Compound, Symmetry, System, Functional, Remark, Result
4H-silicon carbide, P63mc, "Mg dopant on a Si site paired with a C self-interstitial, Si site with quasi-cubic stacking, spin magnetic moments of 1 μB in the +1 charge state and 0 μB in the 0 charge state, with the 0 state in a metastable atomic configuration", DD-r2SCAN + one-dimensional multiphonon theory with HSE06 coupling, "it has rearranged away from the named sites; other routes probably dominate; such values missed their lab check badly, and real capture can be far faster", "electron-capture cross section of the +1 charge state at room temperature, direct multiphonon process 4.3e-22 cm²"
wurtzite AlN, P63mc, "Ca on Al's site next to a vacancy of Al, net spin 0 μB at charge 0 and 1 μB at charge -1", HISS + one-dimensional multiphonon theory with HSE06 coupling, "a lower electronic state was found; from an extrapolated curve; other routes probably dominate; such values missed their lab check badly, and real capture can be far faster", "hole capture cross-section σp at room temperature via direct multiphonon emission, defect charge q = -1 before capture 1.7e-18 cm²"
c-silicon, -, "substitutional B paired with substitutional Ga, total magnetic moment 0 μB for q = 0 and 1 μB for q = -1", HISS + one-dimensional multiphonon theory with HSE06 coupling, "the spin is unsure; from an extrapolated curve; near or past the s-wave limit, so it only shows fast capture; such values missed their lab check badly, and real capture can be far faster", "hole capture cross-section σp at room temperature via direct multiphonon emission, defect charge q = -1 before capture 9.2e-13 cm²"
tetragonal strontium titanate, -, "Mo dopant on a Ti site, total magnetic moment 1 μB for q = +1 and 2 μB for q = 0", HSE06 + one-dimensional multiphonon theory, "the carrier changes its orbital on the way; depends on the cell's size; may include a distortion of the host itself; from an extrapolated curve; other routes probably dominate; such values missed their lab check badly, and real capture can be far faster", "hole capture cross-section σp at room temperature via direct multiphonon emission, defect charge q = 0 before capture 2.8e-22 cm²; hole capture cross-section σp at 150 K via direct multiphonon emission, defect charge q = 0 before capture 7.5e-23 cm²; hole capture cross-section σp at 450 K via direct multiphonon emission, defect charge q = 0 before capture 1.8e-21 cm²; direct multiphonon rate coefficient for hole capture at room temperature into the defect with initial charge q = 0 1.8e-15 cm³/s; apparent activation energy Eσ for hole capture at charge 0, from the cross-section near 300 K 0.09 eV"
m-hafnium oxide, -, "Si dopant on a Hf site paired with a H interstitial defect, total magnetic moment 1 μB for q = 0 and 0 μB for q = -1", HSE06 + one-dimensional multiphonon theory, "one charge is never the lowest (negative U); one vibration describes it poorly; the host also self-traps holes; from an extrapolated curve; near or past the s-wave limit, so it only shows fast capture; such values missed their lab check badly, and real capture can be far faster", "hole capture cross-section σp at room temperature via direct multiphonon emission, defect charge q = -1 before capture 2e-13 cm²; hole capture cross-section σp at 150 K via direct multiphonon emission, defect charge q = -1 before capture 3.9e-13 cm²; hole capture cross-section σp at 450 K via direct multiphonon emission, defect charge q = -1 before capture 1.4e-13 cm²; direct multiphonon rate coefficient for hole capture at room temperature into the defect with initial charge q = -1 1.3e-06 cm³/s; apparent activation energy Eσ for hole capture at charge -1, from the cross-section near 300 K -0.02 eV"
β-silicon nitride, -, "C dopant on a N site paired with the N vacancy, N sites: CN = 3 to Si, d_avg = 1.73 Å, and CN = 3 to Si, d_avg = 1.74 Å, M = 0 μB (q = 0), 1 μB (q = -1)", r2SCAN + one-dimensional multiphonon theory with HSE06 coupling, "from an extrapolated curve; such values missed their lab check badly, and real capture can be far faster", "electron-capture cross section of the 0 charge state at room temperature, direct multiphonon process 5.3e-16 cm²"
hexagonal La2O3, P-3m1, "N on O's site, net spin 1 μB at charge +4 and 2 μB at charge +3, in a metastable form at charge +4", HSE06 + one-dimensional multiphonon theory, "may be a broken-symmetry spin state; one charge is never the lowest (negative U); the carrier changes its orbital on the way; the host also self-traps holes; other routes probably dominate; the repulsion is overstated; such values missed their lab check badly, and real capture can be far faster", "hole capture cross-section σp at room temperature via direct multiphonon emission, defect charge q = +3 before capture 5.5e-24 cm²; hole capture cross-section σp at 450 K via direct multiphonon emission, defect charge q = +3 before capture 1.3e-22 cm²; direct multiphonon rate coefficient for hole capture at room temperature into the defect with initial charge q = +3 4.3e-17 cm³/s; apparent activation energy Eσ for hole capture at charge +3, from the cross-section near 300 K 0.23 eV"
rutile titanium dioxide, P42/mnm, "Pd dopant on a Ti site, total magnetic moment 0 μB for q = 0 and 1 μB for q = -1", HISS + one-dimensional multiphonon theory with HSE06 coupling, "depends on the cell's size; the host also self-traps holes; other routes probably dominate; such values missed their lab check badly, and real capture can be far faster", "hole capture cross-section σp at room temperature via direct multiphonon emission, defect charge q = -1 before capture 3.1e-21 cm²"
hexagonal germanium dioxide, -, "Ge vacancy, total magnetic moment 1 μB for q = -3 and 0 μB for q = -4", HISS + one-dimensional multiphonon theory with HSE06 coupling, "one charge is never the lowest (negative U); an unsure charge correction; one vibration describes it poorly; from an extrapolated curve; other routes probably dominate; such values missed their lab check badly, and real capture can be far faster", "hole capture cross-section σp at room temperature via direct multiphonon emission, defect charge q = -4 before capture 8e-23 cm²"
monoclinic zirconia, P21/c, "Mg dopant on a Zr site, total magnetic moment 1 μB for q = +1 and 0 μB for q = 0", DD-r2SCAN + one-dimensional multiphonon theory with HSE06 coupling, "the same atoms are lower as another defect; the host also self-traps holes; from an extrapolated curve; near or past the s-wave limit, so it only shows fast capture; such values missed their lab check badly, and real capture can be far faster", "hole capture cross-section σp at room temperature via direct multiphonon emission, defect charge q = 0 before capture 3.7e-14 cm²"
α-quartz SiO2, P3221, "C on Si's site next to interstitial H, net spin 1 μB at charge 0 and 0 μB at charge -1, in a metastable form at charge 0", r2SCAN + one-dimensional multiphonon theory with HSE06 coupling, "one charge is never the lowest (negative U); other routes probably dominate; such values missed their lab check badly, and real capture can be far faster", "hole capture cross-section σp at room temperature via direct multiphonon emission, defect charge q = -1 before capture 1.6e-17 cm²"
α-gallium nitride, -, "Cd dopant on a Ga site paired with a Zn dopant on a Ga site, total magnetic moment 2 μB for q = 0 and 1 μB for q = -1", DD-r2SCAN + one-dimensional multiphonon theory with HSE06 coupling, "from an extrapolated curve; near or past the s-wave limit, so it only shows fast capture; such values missed their lab check badly, and real capture can be far faster", "hole capture cross-section σp at room temperature via direct multiphonon emission, defect charge q = -1 before capture 5.4e-14 cm²"
IGZO, P2/m, "Al dopant on a Zn site paired with an O self-interstitial, ordered-cation model, N↑ − N↓ equivalent to 1 μB at q = 0 and 0 μB at q = -1", HISS + one-dimensional multiphonon theory with HSE06 coupling, "one charge is never the lowest (negative U); other routes probably dominate; such values missed their lab check badly, and real capture can be far faster", "hole capture cross-section σp at room temperature via direct multiphonon emission, defect charge q = -1 before capture 3.1e-17 cm²"
HZO, Pc, "N interstitial defect, total magnetic moment 1 μB for q = +4 and 0 μB for q = +3, metastable configuration at q = +3", HSE06 + one-dimensional multiphonon theory, "one charge is never the lowest (negative U); an unsure charge correction; the host also self-traps holes; the repulsion is overstated; such values missed their lab check badly, and real capture can be far faster", "hole capture cross-section σp at room temperature via direct multiphonon emission, defect charge q = +3 before capture 1.5e-23 cm²; hole capture cross-section σp at 450 K via direct multiphonon emission, defect charge q = +3 before capture 3.4e-22 cm²; direct multiphonon rate coefficient for hole capture at room temperature into the defect with initial charge q = +3 1.1e-16 cm³/s; apparent activation energy Eσ for hole capture at charge +3, from the cross-section near 300 K 0.22 eV"
α-alumina, R-3c, "Ta interstitial defect, total magnetic moment 1 μB for q = +2 and 2 μB for q = +1", HISS + one-dimensional multiphonon theory with HSE06 coupling, "one charge is never the lowest (negative U); other routes probably dominate; such values missed their lab check badly, and real capture can be far faster", "electron-capture cross section of the +2 charge state at room temperature, direct multiphonon process 7.7e-22 cm²"
beta-gallium oxide, C2/m, "P dopant on an O site, O sublattice position coordinated by 3 Ga atoms, mean separation 1.91 Å, total spin magnetization 1 μB (charge state 0), 0 μB (charge state -1)", HISS + one-dimensional multiphonon theory with HSE06 coupling, "one charge is never the lowest (negative U); depends on where the coupling is taken; such values missed their lab check badly, and real capture can be far faster", "electron-capture cross section of the 0 charge state at room temperature, direct multiphonon process 2.7e-16 cm²"